Calculated properties

r2SCAN predicts that Hf3Ti2GeO12 (I41/a, #88) has a high-frequency dielectric constant ε_∞ of 5.03, a lowest optical phonon frequency at Γ of 41 cm-1 and an ω_max(Γ) with LO–TO splitting of 830 cm-1. isotropic Eliashberg theory in r²SCAN predicts that Nb3Se2 (I4/mmm) has a superconducting critical temperature T_c from the isotropic Eliashberg equations of 0.3 K. r2SCAN gives the (0001) surface plane of BaNi2Ge (P63/mmc, #194) (ISPIN = 1) a surface energy per unit area of 0.82 J m⁻². r2SCAN gives KW2SbO8 (P1) an elastic shear modulus of 18 GPa and an E of 45 GPa. r²SCAN+rVV10 predicts that InSbTe3 (R3m) has an atomic volume of 32.1 Å3/atom. r2SCAN gives the (21-3) surface plane of PbBi6O12 (P1, #1) a surface energy per unit area of 0.49 J m⁻². HSE06 gives AuAsTe (C2/c) a computed minimum direct energy gap of 0.86 eV. Boltzmann equation in PET-MAD, on a structure that the potential relaxed and DFT didn't gives SrMgI4 (Pnma, #62) (temperature: 300) a mean lattice thermal conductivity κ_L at room temperature (BTE, machine learning potential) of 0.24 W/mK, a phonon thermal conductivity in the direction of highest conductivity at room temperature from Boltzmann transport calculations with an ML potential of 0.29 W/mK, a phonon thermal conductivity κ_ph in the direction where it is lowest, from the Boltzmann equation with an ML potential at room temperature of 0.22 W/mK, a max-to-min anisotropy ratio of the phonon thermal conductivity at room temperature from BTE calculations with a machine-learned force field of 1.34, a Tr(κ_L)/3 of the isotope-pure crystal at room temperature from the phonon Boltzmann equation with an ML interatomic potential of 0.24 W/mK and an average phonon linewidth-to-frequency ratio at room temperature from the Boltzmann transport equation with a machine-learned interatomic potential of 7.15 %.